According to HSE06+BSE, SrAl4O7 (space group C2/c) (+1% biaxial strain in the (001) plane) has a n_BSE(589 nm) of 1.717. As measured, unstrained SrAl4O7 (C2/c) has a refractive index of 1.614 (at 589 nm, least principal value).
At the PET-OMAD-S (machine-learned potential) level, BaZn2Al3 (space group P6/mmm, #191) shows a G_H of 38.85 GPa, an E_VRH of 95.82 GPa, a second-order elastic constant C11 of 103.5 GPa, a second-order elastic constant C12 of 30.12 GPa, a second-order elastic constant C13 of 38.48 GPa and a second-order elastic constant C33 of 120.2 GPa.
According to hybrid DFT (HSE06), CrCo2Ni2 (space group C2/m) (remark: doubtful: the cell isn't fully relaxed) has a formation energy of 0.00 eV/atom.
At the DFT (PBEsol) level, CoPt2 (space group Immm, #71) (on the lattice of RhPt2) (remark: without LO-TO splitting) shows a highest optical phonon frequency at Γ of 164 cm⁻¹.
According to DFT (PBEsol), Zr3Au (space group P4/mmm, #123) has a ρ(300 K) of 39.3 micro-ohm cm.
According to WC, MgHgZn2Se4 (space group P-4m2, #115) has a theoretical lowest direct bandgap of 0.582 eV.
According to optPBE-vdW, SrCaAg2 (space group Fm-3m, #225) has a DOS near E_F (about ±0.2 eV) of 0.811 states/eV per atom and an avg. Fermi velocity v_F of 5.571 10⁵ m/s.
According to DFT (r2SCAN), ScAlN2 (space group P-4m2, #115) (at 2 GPa) has a lowest Γ-point phonon frequency excluding acoustic modes (imaginary reported as negative) of 280.7 cm⁻¹, a κ_l,avg (300 K) of 94.32 W m⁻¹ K⁻¹, a κ_lat ⊥ c at 300 K of 109.9 W m⁻¹ K⁻¹, a lattice thermal conductivity in the c direction at 300 K of 63.16 W m⁻¹ K⁻¹ and a lattice thermal conductivity (κ_xx + κ_yy + κ_zz)/3 at 300 K with one isotope per element of 94.40 W m⁻¹ K⁻¹.
According to hybrid DFT (HSE06), B2NAs (space group P-4m2) (-1.6% uniaxial strain along [001]) has an avg. transverse strain ε_T of 0.352 %.
At the MS-B86bl level, NbMn4Al (space group F-43m, #216) shows a DOS near E_F (about ±0.2 eV) of 0.821 states/eV per atom, a spin polarization ratio near the Fermi energy of 38.43 % and a largest on-site spin moment of 0.916 μB.
According to PET-MAD-S 1.6 (machine-learned potential), Rb3WS4 (space group I-43m) has a VRH Poisson's ratio of 0.268.
According to DD-PBE0, orthorhombic LaGaO3 (space group Pnma, #62) has a theoretical lowest direct bandgap of 6.014 eV. Experiment gives it a band gap of 4.4 eV (orthorhombic perovskite).
At the PBEsol+SOC level, La3YO (space group Pm-3m) (at 0.5 GPa) shows a DOS near E_F (about ±0.2 eV) of 0.826 states/eV per atom.
At the PET-OMAD-S+D3(BJ) (machine-learned potential) level, In4GaAlP6 (space group P3m1, #156) shows a G_H of 32.52 GPa, an E_VRH of 85.04 GPa, a second-order elastic constant C11 of 118.1 GPa, a second-order elastic constant C12 of 57.05 GPa, a second-order elastic constant C13 of 40.74 GPa and a second-order elastic constant C33 of 150.5 GPa.
At the hybrid DFT (HSE06) level, Pt4Pd3Al (space group I4/mmm, #139) (remark: without LO-TO splitting) shows a highest optical phonon frequency at Γ of 258 cm⁻¹.
At the hybrid DFT (HSE06) level, Mn2GaBi3 (space group P-4m2, #115) shows a lowest Γ-point phonon frequency excluding acoustic modes (imaginary reported as negative) of 12.97 cm⁻¹.
At the SCAN level, theta-Al2Cu (space group I4/mcm, #140) shows a DOS near E_F (about ±0.2 eV) of 0.329 states/eV per atom.
According to DFT (r2SCAN), GaAl2P3 (space group P3m1, #156) (at 0.5 GPa) has a lowest Γ-point phonon frequency excluding acoustic modes (imaginary reported as negative) of 86.88 cm⁻¹, a κ_l,avg (300 K) of 54.41 W m⁻¹ K⁻¹, a κ_lat ⊥ c at 300 K of 62.26 W m⁻¹ K⁻¹, a lattice thermal conductivity in the c direction at 300 K of 38.72 W m⁻¹ K⁻¹ and a lattice thermal conductivity (κ_xx + κ_yy + κ_zz)/3 at 300 K with one isotope per element of 55.70 W m⁻¹ K⁻¹.
At the DFT (r2SCAN) level, Mg2SO (space group Cmmm, #65) (+1.8% shear strain between [010] and [100]) shows an energy difference ΔE with respect to the unstrained lattice of 0.271 meV per atom and a τ of 0.278 GPa.
According to SevenNet-l3i5 (machine-learned potential), LiSr2NS (space group P4/mmm, #123) has a volume per atom of 21.4 Å3/atom.
At the PET-OMat-S (machine-learned potential) level, KIrS2 (space group P3m1, #156) shows a volume per atom of 22.3 Å3/atom.
According to DFT (r2SCAN), Pb3SnS4 (space group R-3m, #166) (at 6 GPa) has a volume per atom of 23.9 Å3/atom.
At the DFT (LDA) level, KLaGe2O6 (space group Imm2, #44) shows a formation energy of -2.39 eV/atom.
At the DFT (PBEsol) level, Zr3SeS (space group Cmcm, #63) (remark: doubtful: it includes the strain energy of another functional's geometry) shows a mixing energy relative to Zr3Se2 and Zr3S2 in the I4/mmm structure of 16.43 meV per atom.